Al4SrBa (space group F-43m, cubic), neutral Sr antisite on the Ba site, 24-site supercell by r²SCAN => near-Fermi-level density of states (DOS, window half-width ≈ 0.4 eV) 0.474 states/eV per atom
Al3MoNb12 (space group Pmmm, orthorhombic) by optB88-vdW => near-Fermi-level density of states (DOS, window half-width ≈ 0.4 eV) 1.003 states/eV per atom
Ga9Zr2Y (space group P4/mmm, tetragonal) by GGA-PBEsol (remark: doubtful) => near-Fermi-level density of states (DOS, window half-width ≈ 0.4 eV) 0.378 states/eV per atom
delta-SnAu by HSE => near-Fermi-level density of states (DOS, window half-width ≈ 0.4 eV) 0.288 states/eV per atom
Fe5MnGe3 (space group P-31m, trigonal), Co-for-Mn substitution (8-fold site), substitution level 1/4 by GGA-PBEsol (remark: doubtful) => near-Fermi-level density of states (DOS, window half-width ≈ 0.4 eV) 0.826 states/eV per atom, electron spin polarization in an energy window around EF 19.90 %, total spin magnetic moment of the cell 23.41 Bohr magnetons, maximum local spin moment 2.606 Bohr magnetons
YPdSn (space group P31m) by HSE => near-Fermi-level density of states (DOS, window half-width ≈ 0.4 eV) 0.316 states/eV per atom
Al6AuPd5 (space group P2/m, monoclinic), In-for-Pd substitution (site 2 of 3), substitution level 1/20 by HISS => near-Fermi-level density of states (DOS, window half-width ≈ 0.4 eV) 0.200 states/eV per atom
NiPtSi (space group P4/nmm, tetragonal) by HSE => near-Fermi-level density of states (DOS, window half-width ≈ 0.4 eV) 0.098 states/eV per atom
4H hexagonal Ag by GAM => near-Fermi-level density of states (DOS, window half-width ≈ 0.4 eV) 0.271 states/eV per atom
Ga3NiFe8 (space group P1, triclinic), pair in the close arrangement by r²SCAN => near-Fermi-level density of states (DOS, window half-width ≈ 0.4 eV) 0.579 states/eV per atom, electron spin polarization in an energy window around EF -42.41 %, total spin magnetic moment of the cell 42.11 Bohr magnetons, maximum local spin moment 2.832 Bohr magnetons
RhNb7 (space group R-3m, rhombohedral), neutral interstitial H atom, 32-site supercell by HSE => near-Fermi-level density of states (DOS, window half-width ≈ 0.4 eV) 0.655 states/eV per atom
Ba8Rh3Ag (space group R-3m), neutral Rh vacancy, 24-atom cell by BEEF-vdW => near-Fermi-level density of states (DOS, window half-width ≈ 0.4 eV) 0.714 states/eV per atom
Ni2Sc4ZnLi (space group P4/mmm, tetragonal) by vdW-DF-C09 => near-Fermi-level density of states (DOS, window half-width ≈ 0.4 eV) 0.769 states/eV per atom
γ-AlTi (space group P4/mmm, tetragonal), Pb-for-Al substitution, substitution level 1/16 by r2SCAN+rVV10 => near-Fermi-level density of states (DOS, window half-width ≈ 0.4 eV) 0.771 states/eV per atom
BaZnGa (space group P63/mmc), neutral Zn-on-Ga antisite, 24-atom cell by vdW-DF3-opt1 => near-Fermi-level density of states (DOS, window half-width ≈ 0.4 eV) 0.840 states/eV per atom
RhLa2Si3 (space group P6/mmm, hexagonal), neutral vacancy on the Rh sublattice, 24-site supercell by HSE => near-Fermi-level density of states (DOS, window half-width ≈ 0.4 eV) 0.379 states/eV per atom